## ZrAu3S4 (P-43m)
PET-OMat-S (machine-learned potential) results
remark: without LO-TO splitting
highest zone-center phonon frequency: 362 cm-1

## W$_{2}$Al$_{3}$C$_{5}$ (R-3m, rhombohedral)
PET-OMat-S (machine-learned potential) results
remark: without LO-TO splitting
highest zone-center phonon frequency: 693 cm-1

## HfTaNb$_{2}$S$_{8}$ (C2/m, monoclinic)
rVV10 results
remark: without LO-TO splitting
highest zone-center phonon frequency: 364 cm-1

## H-type La$_{2}$Si$_{2}$O$_{7}$ (P-1, triclinic), +0.75% [010] uniaxial strain
GGA-PBEsol results
remark: without LO-TO splitting
highest zone-center phonon frequency: 1003 cm-1